Relaxed structures from a DFT study of Zn2SnO4 (P4122) with Si on 3.12% of the Zn sites (7.7×10²⁰ cm⁻³); periodic array of neutral dopants, site beside 4 O, at the undoped r2SCAN lattice

They can include metastable forms, forms that only their symmetry keeps from distorting, and reference structures, such as a clean host or a free molecule. Many lattices were held, and may come from another functional.

A doped cell (64 O, 1 Si, 16 Sn and 31 Zn atoms), relaxed in r2SCAN on the undoped crystal's lattice:
112
Lattice="6.133 6.133 8.6148 6.133 -6.133 -8.6148 -6.133 6.133 -8.6148" pbc="T T T"
O 0.159 1.605 -14.876
Si 1.569 1.569 -13.999
O 1.605 0.159 -13.122
O 1.644 2.893 -12.97
O 2.898 -1.51 -10.889
O 2.9 4.492 -10.901
Sn 1.424 3.006 -10.789
Zn 1.381 -0.039 -10.65
O 0.065 1.507 -10.728
O 2.918 1.524 -10.689
Zn 4.583 -1.55 -9.692
Zn -1.56 4.573 -9.692
Zn 4.577 4.564 -9.696
O 1.575 2.913 -8.716
O 1.568 0.058 -8.618
Zn 0.002 1.386 -8.594
Sn 3.076 1.432 -8.604
O 4.623 -3.235 -8.494
O 4.573 0.048 -8.549
O -1.565 2.923 -8.542
O 4.56 2.93 -8.533
O -1.604 6.203 -8.513
Zn 1.58 4.554 -7.556
Zn 1.575 -1.565 -7.507
Zn 4.741 0.006 -6.461
O -0.054 1.562 -6.511
O 3.211 1.581 -6.538
O 6.078 1.562 -6.511
Sn -1.429 3.057 -6.465
Sn 4.708 3.065 -6.456
Zn -1.285 6.075 -6.485
Zn 4.748 6.112 -6.466
Sn 4.743 -3.057 -6.422
O 3.229 -1.587 -6.371
O 6.103 -1.556 -6.359
O -0.022 4.533 -6.409
O -2.911 4.579 -6.405
O 3.214 4.559 -6.386
O 6.079 4.584 -6.393
Zn 1.562 1.562 -5.384
Zn 7.692 1.568 -5.393
Zn 1.568 7.692 -5.375
O 4.579 -2.911 -4.363
O 4.533 -0.022 -4.359
O -1.587 3.229 -4.397
O 4.559 3.214 -4.383
O -1.556 6.103 -4.409
O 4.584 6.079 -4.376
Sn 3.057 -1.429 -4.303
Zn 6.075 -1.285 -4.284
O 1.562 -0.054 -4.258
O 7.69 -0.084 -4.25
O 7.694 3.284 -4.252
Sn -3.057 4.743 -4.346
Zn 0.006 4.741 -4.308
Sn 3.065 4.708 -4.313
Zn 6.112 4.748 -4.302
O 1.562 6.078 -4.258
O 1.581 3.211 -4.231
Zn -1.565 1.575 -3.261
Zn 4.554 1.58 -3.213
Zn -1.548 7.684 -3.22
Zn 4.564 7.685 -3.227
O 6.203 -1.604 -2.255
O 2.923 -1.565 -2.227
Zn 1.386 0.002 -2.174
O 0.058 1.568 -2.15
Sn 1.432 3.076 -2.165
Sn 7.57 3.063 -2.168
O 0.048 4.573 -2.22
O 2.93 4.56 -2.235
O 6.196 4.583 -2.231
Zn 1.376 6.138 -2.158
Zn 7.522 -0.018 -2.137
O 2.913 1.575 -2.052
O 6.19 1.56 -2.097
O 9.07 1.584 -2.073
O 0.054 7.697 -2.092
O 2.924 7.709 -2.075
Sn 1.426 9.201 -2.15
Zn 4.564 4.577 -1.073
O 7.693 0.057 -0.056
Zn -0.039 1.381 -0.118
O 1.524 2.918 -0.079
O 7.717 2.937 -0.081
O 1.564 6.187 -0.062
O 1.576 9.057 -0.079
O 1.507 0.065 -0.041
Sn 3.006 1.424 0.021
Zn 6.115 1.389 -0.017
Sn 9.196 1.437 0.015
Zn 0.005 7.508 0.005
Sn 3.068 7.559 -0.004
O 10.716 0.063 0.077
O 4.492 2.9 0.133
O 4.575 6.185 0.059
Zn 1.551 4.585 1.067
Zn 1.552 10.697 1.073
O 6.049 1.557 2.096
O 9.417 1.561 2.098
Zn 4.771 6.139 2.147
O 3.204 7.709 2.073
O 2.893 1.644 2.201
Sn 4.714 3.085 2.176
O 3.202 4.552 2.231
O 6.085 4.572 2.221
O 4.552 3.202 4.23
O 4.572 6.085 4.24
Sn 3.085 4.714 4.285
Zn 6.139 4.771 4.314
O 7.709 3.204 4.388
O 6.185 4.575 6.402

A doped cell (64 O, 1 Si, 16 Sn and 31 Zn atoms), relaxed in r2SCAN on the undoped crystal's lattice:
112
Lattice="6.133 6.133 8.6148 6.133 -6.133 -8.6148 -6.133 6.133 -8.6148" pbc="T T T"
Zn 1.582 1.554 -14.003
Sn 3.058 -1.429 -12.924
O 1.546 -0.051 -12.879
Zn -1.555 1.554 -11.818
O 2.936 -1.58 -10.844
Zn 1.378 0.005 -10.766
Sn 1.439 3.064 -10.768
O 0.061 1.565 -10.707
O 2.932 1.572 -10.692
Zn 4.587 -1.529 -9.717
Zn -1.552 4.546 -9.702
Zn 4.613 4.571 -9.709
O 1.567 0.061 -8.673
O 1.579 2.922 -8.696
O 4.788 -3.342 -8.569
O 4.575 0.047 -8.553
Zn 0 1.38 -8.615
Sn 3.071 1.431 -8.621
O -1.613 6.166 -8.564
O -1.579 2.922 -8.534
O 4.558 2.953 -8.532
Zn 1.553 -1.54 -7.541
Zn 1.552 4.546 -7.528
O 6.128 -4.575 -6.788
Zn 4.76 0.012 -6.454
O -0.061 1.565 -6.523
O 3.212 1.575 -6.547
O 6.082 1.569 -6.522
Sn -1.439 3.064 -6.461
Sn 4.701 3.064 -6.455
Zn -1.384 6.127 -6.46
Sn 4.71 -3.056 -6.449
O 3.219 -1.59 -6.399
O 6.078 -1.569 -6.393
O -2.949 4.563 -6.391
O -0.065 4.569 -6.408
O 3.22 4.582 -6.389
O 6.056 4.59 -6.397
Zn 4.746 6.129 -6.424
Zn 1.555 1.554 -5.412
Zn 7.692 1.558 -5.379
Zn 1.555 7.689 -5.395
O 4.575 -2.945 -4.393
O 4.569 -0.055 -4.36
O -1.573 3.199 -4.379
O 4.548 3.205 -4.377
O -1.57 6.078 -4.374
O 4.575 6.088 -4.363
Sn 3.069 -1.428 -4.312
Zn 6.138 -1.371 -4.291
O 1.557 -0.045 -4.252
Sn 3.064 4.705 -4.303
Zn 6.128 4.742 -4.285
Zn -0.005 4.762 -4.324
O 1.564 6.078 -4.255
O 7.706 -2.934 -4.236
O 7.703 -0.055 -4.241
O 1.558 3.188 -4.222
O 7.701 3.206 -4.215
Zn 4.578 1.556 -3.219
Zn -1.559 7.691 -3.236
O 2.913 -1.551 -2.226
O 6.198 -1.563 -2.206
O 9.082 -1.569 -2.224
Zn 1.387 -0.004 -2.191
Zn 7.517 -0.006 -2.155
Sn 1.422 3.077 -2.166
O 2.914 4.543 -2.215
O 0.055 4.564 -2.222
O 6.192 4.571 -2.199
Zn 1.373 6.145 -2.16
Sn 1.432 9.197 -2.16
O 2.876 1.559 -2.054
O 6.186 1.56 -2.06
O 9.073 1.571 -2.061
Sn 7.563 3.069 -2.142
O 0.051 7.702 -2.093
O 2.921 7.708 -2.068
O 0.005 1.558 -1.827
Zn 4.58 4.593 -1.074
O 7.746 0.033 -0.051
O 7.771 2.934 -0.07
O 1.558 6.18 -0.062
O 1.575 9.086 -0.083
O 1.316 0.236 0.001
O 10.95 0.236 -0.001
Zn 6.133 1.341 0
Sn 3.054 1.421 0.007
Sn 9.212 1.421 -0.007
Si 0 1.459 0
O 1.345 2.791 -0.046
Zn 0 7.521 0
Sn 3.062 7.564 0.006
O 4.495 2.934 0.07
O 4.566 6.194 0.059
Zn 1.546 4.603 1.102
Zn 1.52 10.704 1.094
O 3.193 1.571 2.061
O 6.08 1.56 2.06
O 9.39 1.559 2.054
Sn 4.703 3.069 2.142
O 3.201 7.705 2.077
O 3.197 4.553 2.23
O 6.073 4.571 2.199
Zn 4.755 6.138 2.151
O 4.565 3.206 4.215
Sn 3.075 4.704 4.309
Zn 6.138 4.742 4.285
O 4.586 6.082 4.264
O 7.718 3.205 4.377
Zn 4.551 7.687 5.388
O 6.209 4.59 6.397
